formula	symmetry	system	method	remark	result
theta-alumina	-	O-site vacancy (V_O), at the O site with 3 Al neighbors (average distance 1.79 Å), spin moment 0 μB in the 0 charge state and 1 μB in the -1 charge state	HSE06 hybrid DFT	from an extrapolated curve; such barriers missed their lab check, and real ones can be far lower	nonradiative electron capture barrier in the Marcus approximation, charge state 0 before capture 0.26 eV
diamond cubic silicon	Fd-3m	pair made of Mn at an interstitial site and a substitutional Au dopant (Mn_i–Au_Si), total magnetic moment 3 μB for q = +1 and 4 μB for q = 0	DD-r²SCAN	may be a broken-symmetry spin state; such barriers missed their lab check, and real ones can be far lower	nonradiative electron capture barrier in the Marcus approximation, charge state +1 before capture 0.91 eV; Marcus barrier for hole capture in charge state 0 0.37 eV